DFT results

We ran DFT (PBE) on CrMoN2 (P-3m1, no. 164) (remark: doubtful) and found that its a-axis lattice constant is 2.797 angstrom, its cell parameter along the c axis is 5.398 angstrom, its theoretical density is 7.989 g/cm³, its avg. NN distance rNN is 2.075 angstrom, its shortest N–neighbor distance in the first coordination shell is 2.043 angstrom and its maximum first-shell bond length around nitrogen is 2.168 angstrom.
When Si2CGe (Cm, no. 8) (-2.4% biaxial strain in the (010) plane) is calculated with DFT (PBE), the a-axis lattice constant is 11.24 angstrom, the lattice constant b is 3.502 angstrom, the cell parameter along the c axis is 6.098 angstrom, the theoretical density is 3.951 g/cm³, the avg. NN distance rNN is 2.017 angstrom and the shortest C–neighbor distance in the first coordination shell is 1.892 angstrom.